{"formula": "HfZrO₄ (HZO)", "sg": "Pc", "case": "nearest-neighbor Ta_{Hf}–Hᵢ pair, polar orthorhombic phase, Hf and Zr in alternate (001) planes, charge -2, atom: Ta with 1 H at 1.79 Å and 6 O at 2.07 to 2.27 Å, part of the defect", "xc": "HSE06 ΔSCF on r2SCAN geometries", "remark": "such values missed their lab check, which had only other elements; the frozen core may make Ta's shifts 10 to 20% too large", "core-level Ta 4f binding-energy shift (relative to Ta on Hf's site at charge +1) [eV]": -2.96}